Simulation summary

With scalar-relativistic CCSD(T), we obtain for a free pair of neutral argon and titanium atoms (spin-polarized (unrestricted), lowest state found) (remark: unlike r2SCAN's) a twice the total spin projection (2S_z) at 2.8 Å of 2 and a twice the total spin projection (2S_z) at 3 Å of 2.

Calculations on AlCpCl2 adsorbed on Al/Ni-terminated NiAl(110) with detailed balance with unit sticking on rev-vdW-DF2 (remark: this method missed its lab check on binding energies) yield a log10 k<sub>des</sub> (s⁻¹) at 200 °C of 0.0, a log10 k<sub>des</sub> (s⁻¹) at 300 °C of 2.9 and a log10 k<sub>des</sub> (s⁻¹) at 400 °C of 5.0.